Computed values

## monoclinic HfO2 (P21/c), Pd on Hf's site, charge -3, spin 1/2, about C1 symmetry, nucleus: Hf with 7 O at 1.95 to 2.29 Å, 3.67 Å from the atom with the most spin
HSE results
remark: hardly checked against measurements for such a metal; the isotropic part lacks core polarization
¹⁷⁷Hf A-tensor eigenvalue of smallest magnitude: 3.73 MHz
intermediate-magnitude principal value of the ¹⁷⁷Hf hyperfine tensor: 4.53 MHz
¹⁷⁷Hf A-tensor eigenvalue of largest magnitude: 5.13 MHz